Crystal; Symmetry; Method; Remark; Relative energy E_rel (reference: Cm structure) [meV/atom]
wurtzite Si₀.₅Ge₀.₅; P6₃mc; DFT (LDA); doubtful: it includes the strain energy of another functional's geometry; 9.42
rock-salt SiC; Fm-3m; PBE+D3; doubtful: it includes the strain energy of another functional's geometry; -151.7